First-principles data

| crystal | symmetry | system | theory | result |
|---|---|---|---|---|
| monoclinic RbK2NaCl4 | No. 10 | - | r2SCAN | average distance from the Cl site to its 6 nearest neighbors 3.122 Å |
| hexagonal SrCu2Ga3 | No. 191 | on the lattice of SrPd2Ga3 | r2SCAN | room-temperature resistivity 14.7 μΩ-cm |